Computed values

Task: estimate the rMS-RPBEl result for the Ag2 Ga1 In1 Sr1 (010) surface in #44 (t_film = 4.5 Å).
Answer: E_vac − E_F 3.39 eV